Computed values

DFT-HSE06 predicts that La on Al's site in luzonite Ga3AlAs4 (P-43m) (an ordered alloy) (remark: this charge state isn't settled) has a nearest-neighbour La–As distance, charge state 0 of 2.78 Å and a La off-site displacement, q = 0 of 1.07 Å.